[r²SCAN+rVV10] orthorhombic cobalt arsenide (CoAs) [#62], (010)-oriented surface, 5.2 Å thick film: density of states N(E) averaged over approximately E_F ± 0.4 eV = 0.612 states/eV per atom, spin polarization near E_F = -26.58 %, maximum spin magnetic moment on a single atom = 1.135 μB
[GGA-PBE] titanium silicide (TiSi2), (001)-oriented slab, ca. 8 Å thick, outermost titanium exchanged for tantalum: density of states N(E) averaged over approximately E_F ± 0.2 eV = 0.706 states/eV per atom
[vdW-DF-cx] monoclinic nickel tin antimonide (Ni3Sn2Sb2) [#12], (001)-oriented surface, 5.1 Å thick film: electron work function = 4.20 eV
[revPBE] tetragonal TaNiAl2 intermetallic [#119], (100)-oriented surface, 5.6 Å thick film (remark: doubtful: it includes the strain energy of another functional's geometry): surface energy γ = 1.94 J/m^2